the gas-phase EI fragmentation WOCl<sub>4</sub> + e⁻ → [WOCl<sub>3</sub>]⁺ + Cl + 2e⁻ was studied in CCSD(T)//ωB97X-D3(BJ) (remark: not checked against measurements; some of this molecule's thresholds have a large triples correction), where its thermodynamic threshold (T = 0 K) equals 10.87 eV.
Within DFT (r2SCAN), an O atom (bonded to 2 In and 1 Zn; to 2 In and 2 Zn without the defect; 2.73 Å from the defect) at an O vacancy holding two H (charge +2; as one H on metal and a hydroxyl; the missing O was bonded to 3 In; nearest metals In at 2.1 Å, In at 2.5 Å, Zn at 2.8 Å, In at 2.9 Å and Zn at 3.4 Å) in amorphous In-Ga-Zn oxide (In:Ga:Zn = 4:2:3) (remark: not checked against measurements; a learned potential made the glass; without the cell's charged background, about 0.2 eV higher per unit of positive charge; with the core hole its sign may differ) is found to have an O 1s binding energy shift without final-state effects, relative to the O average in the defect-free film of 0.01 eV and an initial-state O 1s core-level shift (CLS) from the same atom's binding energy in the pristine structure of 0.09 eV.
a shorted ferroelectric capacitor with P4mm KNbO<sub>3</sub>(001) meeting the terminal Ni plane of NiAl(001) at both interfaces (thickness 17 cation planes, terminated by KO, NiAl in the CsCl structure strained to match the ferroelectric, abrupt junctions, single-domain state, plane 1 at the interface that P points away from) was studied in r2SCAN+rVV10 (remark: not checked against measurements), where its out-of-plane component of the cation–anion relative polar displacement for cation layer 13 equals 0.06 Å, its out-of-plane component of the cation–anion relative polar displacement for cation layer 14 equals 0.11 Å, its out-of-plane component of the cation–anion relative polar displacement for cation layer 15 equals 0.04 Å, its out-of-plane component of the cation–anion relative polar displacement for cation layer 16 equals 0.12 Å and its out-of-plane component of the cation–anion relative polar displacement for cation layer 17 equals -0.20 Å.
the Σ5 (210)[001] symmetric tilt grain boundary in rock-salt TiC was studied in DFT-PBEsol (remark: not checked against measurements), where its W<sub>sep</sub> equals 3.85 J m-2.
C on O's site next to interstitial H in HfZrO4 (Pc) (polar orthorhombic phase, Hf and Zr in alternate (001) planes, charge 0, spin 1/2, on the O site with 2 Hf and 1 Zr at a mean 2.11 Å, about C1 symmetry, nucleus: O with 2 Hf at 2.05 to 2.16 Å and 1 Zr at 2.15 Å, 2.83 Å from the atom with the most spin) was studied in DD-PBE0 on HSE06 geometries (remark: this charge is never the stable one), where its ¹⁷O isotropic hyperfine coupling constant equals -5.06 MHz, its anisotropic part b of the ¹⁷O hyperfine interaction (A∥ = a<sub>iso</sub> + 2b) equals -3.27 MHz, its ¹⁷O C<sub>Q</sub> equals 1.62 MHz and its Voronoi spin population of the atom equals 0.021 electrons.
Within PBE0-D3(BJ)//ωB97X-D3(BJ), the gas-phase dissociation GeMe3(NHtBu) → GeMe2(NHtBu) + CH3 (remark: not checked against measurements) is found to have a bond cleavage energy at 0 K of 3.19 eV.
a Si dangling bond bonded to two Si atoms and one Ge atom near the SiO<sub>2</sub>/strained Si<sub>0.5</sub>Ge<sub>0.5</sub>(001) interface, Si<sub>0.5</sub>Ge<sub>0.5</sub> at the in-plane lattice constant of Si (0.8 Å into the Si0.5Ge0.5 from interface 2, total charge 0, reaction: Si• + HF → Si-F + H) was studied in hybrid DFT (HSE06) (remark: one path at one site in one model; the bonds that change differ from those named; the released atom ends up bonded, not free; not checked against measurements), where its E<sub>a</sub> (forward) equals 1.37 eV, its activation energy of the reverse reaction equals 2.05 eV and its ΔE = E<sub>final</sub> − E<sub>initial</sub> equals -0.68 eV.
An O atom (bonded to 3 Al at 1.78 to 1.84 Å; 4.6 Å from the defect's centre; 3.6 Å into the amorphous Al2O3 from the interface) at an O vacancy (charge +2; 5.4 Å into the amorphous Al2O3 from the interface) in a stack of amorphous Al<sub>2</sub>O<sub>3</sub> on the (-201) surface of β-Ga<sub>2</sub>O<sub>3</sub> was studied in r2SCAN ΔSCF on HSE06 geometries (remark: atoms' shifts narrowly missed their lab check; one small model of the interface; the glass has partly ordered; includes a wider rearrangement of the stack; atoms move off their sites), where its O 1s core-level shift relative to the same atom in the defect-free structure equals 1.38 eV.
Within DFT-PBEsol, Ge:Hf<sub>0.5</sub>Zr<sub>0.5</sub>O<sub>2</sub> in the non-polar Pbcn phase, 3.12% Ge on cation sites (zero stress, one Zr<sub>16</sub>Hf<sub>15</sub>GeO<sub>64</sub> special quasirandom structure (SQS)) (remark: not checked against measurements) is found to have a min(a<sub>pc</sub>, b<sub>pc</sub>, c<sub>pc</sub>) of 4.935 Å, an intermediate pseudocubic lattice constant of 5.181 Å and a long-axis lattice parameter of the pseudocubic cell of 5.671 Å.
A Si atom (in ClSi; bonded to Cl, and to 3 Rh of the surface) of reacted SiCl2 (split into ClSi (on Rh) and Cl (on Rh)) on clean Rh(111) surface (adsorbate coverage of 1.01 per nm²) was studied in PBEsol ΔSCF on r2SCAN+rVV10 geometries (remark: its lab check passed, but had no case like this; other products may be lower), where its Si 2p3/2 BE (vs. E<sub>F</sub>, one-point calibration to experiment) equals 99.74 eV.
the aqueous conversion of [TiF(OH)4(H2O)]⁻ (octahedral, singlet) to [TiOF(OH)2]⁻ (tetrahedral, singlet) (balanced with H2O(l)) was studied in ωB97M-V/SMD//B3LYP-D4 with 12 explicit outer waters and a learned potential's vibrations (remark: not checked against measurements; unsure by about 10 kJ/mol), where its standard free energy change ΔG° at 25 °C equals 11.0 kJ/mol.
Within r2SCAN+rVV10//rev-vdW-DF2, atomic Br adlayer on Hf/N-terminated HfN(100) (A = 1.03 nm²) (remark: not checked against measurements; a forced packing, past saturation; the program warned about an electronic state) is found to have an average formation energy per adsorbate at a coverage of 9.7 nm⁻², relative to gas-phase Br<sub>2</sub> of -2.50 eV.
a Pbcn ZrO<sub>2</sub> (101) slab in vacuum (8 cation layers) (orientation given for a 5.0 × 5.6 × 5.2 Å bulk cell, each surface carrying 2 adsorbed H<sub>2</sub>O per 41 Å²) was studied in one-shot HSE06 on r2SCAN+rVV10 orbitals and geometries (remark: not checked against measurements; the Pbcn crystal isn't quite a minimum; it may have no barrier to the lower form; only metastable), where its excess energy over the bulk monoclinic (P21/c) polymorph and free H<sub>2</sub>O molecules at 0 K equals 189.3 meV per cation.
Within ωB97M-V//ωB97X-D3(BJ), the process BClI<sub>2</sub>(g) + e⁻ → BI<sub>2</sub>(g) + Cl⁺(g) + 2e⁻ (remark: not checked against measurements) is found to have a thermodynamic threshold (T = 0 K) of 18.04 eV.
Within r2SCAN+rVV10, a 6-atom Cu cluster on Si0.5Ge0.5(100)-(2×1), with one H on each dimer atom (lowest form found, unreacted with the surface) (remark: this method missed its lab check; an atom lies within the surface; includes the cost of raising sunken adatoms to the surface; a larger cell may hold a lower, longer shape; rests on an intact structure that is metastable against reacting with the surface) is found to have an energy gain per atom on clustering of isolated adatoms (positive if clustering is favorable) of 0.71 eV and a binding energy of one atom to the rest of the adsorbed cluster, relative to an isolated adatom (positive if bound) of 0.85 eV.
The reaction C4H10O3P* → C4H9* + HO3P* at a full inhibitor layer of butylphosphonic acid (bound by BuPO3H2 → PC4H10O3* + H*; 3.8 per nm²) on bare C54-TiSi2(001) (1.57 nm² cell) was studied in optB88-vdW//r2SCAN+rVV10 (remark: r2SCAN+rVV10 missed its lab check on layers' densities and losses; the slab has a lower form), where its energy barrier to reaction equals 2.78 eV.
Within transition-state theory on ωB97M-V//PBE0-D3(BJ), the gas-phase reaction MnCp2 + NH3 → MnCp(NH2) + CpH (remark: not checked against measurements; the saddle lies below the separated products; a ground state's spin is unsure; the barrier from the reactants' complex may be much higher) is found to have a log10 of the pseudo-first-order rate coefficient (s⁻¹) at 200 °C under 100 Pa of the co-reactant of -6.6, a log10 of the pseudo-first-order rate coefficient (s⁻¹) at 300 °C under 100 Pa of the co-reactant of -5.1 and a log10 of the pseudo-first-order rate coefficient (s⁻¹) at 400 °C under 100 Pa of the co-reactant of -4.0.
WBr* + * → W* + Br* on W(110), with * a surface site was studied in rev-vdW-DF2 (remark: this method missed its lab check), where its activation energy from the adsorbed reactant equals 0.23 eV.
Within r2SCAN-D4//ωB97X-D3(BJ), the gas-phase dissociative electron attachment e⁻ + n-C5H12 → nPr⁻ + C2H5 (parent molecule: pentane) (remark: not checked against measurements) is found to have a thermodynamic threshold (T = 0 K) of 3.51 eV.
VO(OiPr)3 adsorbed on hydroxylated α-Al2O3(0001), with 15.3 bridging OH per nm² (undissociated, 0.73 molecules/nm²) was studied in rev-vdW-DF2//r2SCAN+rVV10 (remark: not checked against measurements), where its binding energy to the surface (negative if bound) equals -1.36 eV.
Within HSE06 on r2SCAN geometries, a Ga atom (bonded to 4 O; 3.75 Å from the defect) at an O vacancy (charge +2; the missing O was bonded to 2 In and 1 Ga; nearest metals In at 2.3 Å, Ga at 2.9 Å, In at 3.0 Å, Ga at 3.7 Å and Ga at 3.8 Å) in InGaZnO<sub>4</sub> (amorphous) (remark: such values missed their lab check; a learned potential made the glass) is found to have a C_Q (e²qQ/h) of ⁷¹Ga of -15.6 MHz.
phenol adsorbed on bare Si(100), with buckled dimers (p(2×2)) (undissociated, 0.85 molecules/nm²) was studied in HSE06-D3//r2SCAN+rVV10 (remark: the same calculation in r2SCAN+rVV10 missed its lab check), where its binding energy to the surface (negative if bound) equals -1.84 eV.
a shorted ferroelectric capacitor with P4mm BaTiO<sub>3</sub>(001) meeting the terminal Rh plane of RhAl(001) at both interfaces (17 cation-containing layers, BaO facing the electrodes, RhAl of CsCl type strained into registry with the film, atomically abrupt, monodomain) was studied in LDA on r2SCAN+rVV10 geometries (remark: the same calculation in HSE06 missed its lab check; the electrode is strained by up to 5.7%; a band edge may be pinned at the Fermi level), where its electron barrier Φ<sub>e</sub> at the interface with negative bound polarization charge equals 0.28 eV, its n-type Schottky barrier with polarisation pointing towards the interface equals 0.33 eV, its φ<sub>Bp</sub> at the interface where P points from the electrode into the film equals 1.50 eV and its Φ<sub>p</sub> (P pointing toward the interface) equals 1.45 eV.
Within r2SCAN+rVV10, one Cl2 molecule in P-doped silica glass (PSG, atomic P/Si = 1/8, Si<sub>32</sub>P<sub>4</sub>O<sub>74</sub> supercell) (energetically preferred site in one glass model, centered 2.89 Å from the nearest atom of the unperturbed network, closest approach Cl–O at 3.06 Å, guest at rest) (remark: the glass is a bond-switching model) is found to have a highest harmonic normal-mode frequency of the gas species with the glass network fixed of 560 cm^-1, a harmonic vibrational frequency of the guest's 2nd highest mode with the glass atoms frozen of 110 cm^-1, a guest harm. vib. freq. (3rd highest, glass fixed) of 100 cm^-1, a harmonic vibrational frequency of the guest's 4th highest mode with the glass atoms frozen of 80 cm^-1, a harmonic vibrational frequency of the guest's 5th highest mode with the glass atoms frozen of 60 cm^-1 and a harmonic vibrational frequency of the guest's 6th highest mode with the glass atoms frozen of 50 cm^-1.